{"formula": "Ba6As2SeS", "sg": "P2_1/c", "xc": "r2SCAN+rVV10", "average QTAIM charge of Ba [e]": 1.18, "average QTAIM charge of As [e]": -1.91, "average QTAIM charge of Se [e]": -1.48, "average QTAIM charge of S [e]": -1.50}
{"formula": "RhSc7Cl12", "sg": "R-3", "xc": "DFT (r2SCAN)", "average QTAIM charge of Sc [e]": 1.70, "average QTAIM charge of Rh [e]": -2.60, "average QTAIM charge of Cl [e]": -0.78}
{"formula": "PtBi2O4", "sg": "P4/ncc", "xc": "DFT (r2SCAN)", "average QTAIM charge of Bi [e]": 1.84, "average QTAIM charge of Pt [e]": 0.87, "average QTAIM charge of O [e]": -1.14}
{"formula": "Ti4Zr3", "sg": "P6_3/m", "xc": "DFT (r2SCAN)", "average QTAIM charge of Zr [e]": 0.07, "average QTAIM charge of Ti [e]": -0.04}